Calculated properties

crystal & case & functional & average in-plane Young's modulus of the sheet [N/m] \\
\hline
GaSe & ultrathin sheet & SevenNet-l3i5 (machine-learned potential) & 47.49 \\